First-principles data

Task: estimate the r2SCAN+rVV10 result for the Zn adatom defect in free-standing monolayer MoS2 (2H phase).
Answer: q at E_F = E_VBM + E_g/2 0.00 e

Q: What does dielectric-dependent range-separated hybrid r2SCAN give for Cl substituting for Se in an isolated 2H-WSe2 monolayer biaxially compressed by 2%?
A: The q at E_F = E_VBM + E_g/2 is 1 e, the largest stable q (signed) is 1 e and the minimum stable defect charge q_min is -1 e.